Computed values

compound & symmetry & method & result \\
\hline
TaWC & P3m1 & r2SCAN & bulk modulus 300 GPa \\
cubic K$_{2}$Tl$_{2}$Al$_{3}$Si$_{3}$O$_{12}$Cl(111) slab & P23 & r2SCAN & surface energy σ 1.07 J/m2 \\